DFT-HSE06 predicts that Fe2CrCSn (#123) (-1% isotropic strain within the (001) plane) has a magnetic moment of 1.37 μB/atom.

vdW-DF-cx predicts that CdLa2MnO6 (#148) (keeping the MgLa2MnO6 lattice) has a magnetic moment of 0.30 μB/atom.

DFT-PBEsol gives RhPtNiGa (#216) (+2.25% isotropic strain within the (110) plane) a magnetic moment of 0.23 μB/atom.

DFT-PBEsol gives Sr5Mn5O13 (#83) (remark: not the ground state) a magnetic moment of 0.83 μB/atom.

mBEEF gives CrRu5Si4 (#123) (remark: not the ground state) a magnetic moment of 0.26 μB/atom.

DFT-HSE06 gives Li2InNiF8 (#65) (pressurized to 9 GPa) a magnetic moment of 0.08 μB/atom.

AM05 predicts that Fe3Co4Sn (#123) has a magnetic moment of 1.75 μB/atom.

DFT-HSE06 gives VZrS2Se2 (#12) a magnetic moment of 0.18 μB/atom.

DFT-r2SCAN predicts that Co3Ag2Cu2 (#8) (pressurized to 15 GPa) has a magnetic moment of 0.77 μB/atom.

DFT-PBEsol predicts that BaMoPO6 (#163) has a magnetic moment of 0.11 μB/atom.

DFT-HSE06 gives Fe4IrNiSi2 (#115) a magnetic moment of 1.41 μB/atom.

rev-vdW-DF2 gives PtNO2F6 (Cmmm) (-0.8% uniaxial strain along [010]) a magnetic moment of 0.10 μB/atom.

DFT-HSE06 gives ZnNi5 (#189) a magnetic moment of 0.54 μB/atom.

DFT-PBEsol gives UPt2P2 (P4/nmm) (remark: doubtful) a magnetic moment of 0.50 μB/atom.

DFT (LDA) gives VW2Se4Te2 (#156) (keeping the TaW2Se4Te2 lattice) a magnetic moment of 0.09 μB/atom.

DFT-PBEsol gives HfCrIr6 (#123) (keeping the HfCrPt6 lattice) a magnetic moment of 0.07 μB/atom.

LC-ωPBE predicts that wolframite-type manganese molybdate (-0.75% isotropic strain within the (001) plane) has a magnetic moment of 0.83 μB/atom.

DFT-PBEsol predicts that MgCo6GaC2 (#225) (opposite spins on successive (111) layers) (remark: doubtful) has a magnetic moment of 0.00 μB/atom.

DFT-HSE06 predicts that Co3CuAl4 (P3m1) has a magnetic moment of 0.64 μB/atom.

DFT-PBEsol gives TaCo4Cu (#216) (under biaxial strain of +4.5% in the (001) plane, other dimensions fixed) (remark: doubtful) a magnetic moment of 0.58 μB/atom.

WC gives MnPt5 (#65) a magnetic moment of 0.73 μB/atom.

TASK predicts that Ba2UNiO6 (#225) has a magnetic moment of 0.20 μB/atom.

DFT-r2SCAN gives Ti2CoAl5 (#123) (pressurized to 4.5 GPa) a magnetic moment of 0.18 μB/atom.

r2SCAN-L gives TaMnIr2 (#47) (+1.5% isotropic strain within the (001) plane) (remark: not the ground state) a magnetic moment of 0.01 μB/atom.

DFT-PBEsol predicts that CrFe3 (#123) has a magnetic moment of 1.46 μB/atom.

DFT-PBEsol predicts that NbRe2Se2Te4 (#156) has a magnetic moment of 0.09 μB/atom.

PBEsol+SOC gives Cu2NiO2 (#15) (+−+− spin arrangement) a magnetic moment of 0.00 μB/atom.

DFT-r2SCAN predicts that SrFeCr2O8 (#164) (-1% uniaxial deformation along [11-20]) has a magnetic moment of 0.33 μB/atom.

DFT (LDA) predicts that VMnAl2 (#123) (+3% isotropic strain within the (001) plane) has a magnetic moment of 0.47 μB/atom.

PBEsol+SOC gives C14H20MnN2S10 (#2) a magnetic moment of 0.11 μB/atom.

DFT (LDA) gives uranium digermanide (#65) (+4.5% isotropic strain within the (100) plane) a magnetic moment of 0.57 μB/atom. Measurements on unstrained UGe2 (orthorhombic, Cmmm) find a saturation moment per atom of 0.493 μB (ordered moment).

DFT-HSE06 predicts that HgCoC4N4Se4 (#82) (+0.8% isotropic strain within the (001) plane) has a magnetic moment of 0.21 μB/atom.